First-principles data

Compound, Space group, System, Method, Solution energy of Nb relative to its pure element [eV], Nb solution enthalpy at saturation [eV], Misfit volume of Nb [Å^3]
Hf6C, #162, dilute Nb impurity, DFT-r2SCAN, 0.36, 0.36, -4.0
Ti4C3, #12, dilute Nb impurity, DFT-r2SCAN, -0.08, -0.08, 2.0